First-principles data

DFT (r2SCAN) run on a-InGaZnO4 (low density, 5.53 g/cc), O atom (bonded to 2 Ga and 1 Zn; 2.42 Å from the defect) at an O vacancy (charge +2; the missing O was bonded to 2 Ga and 2 Zn; nearest metals Zn at 2.1 Å, Ga at 2.3 Å, Ga at 2.4 Å, Zn at 2.4 Å and Ga at 2.9 Å) (remark: not checked against measurements; a learned potential made the glass; without the cell's charged background, about 0.2 eV higher per unit of positive charge; with the core hole its sign may differ) finished: initial-state O 1s binding energy relative to the average for oxygen in the defect-free film = 0.70 eV, change in the atom's initial-state O 1s binding energy on introducing the defect = 0.45 eV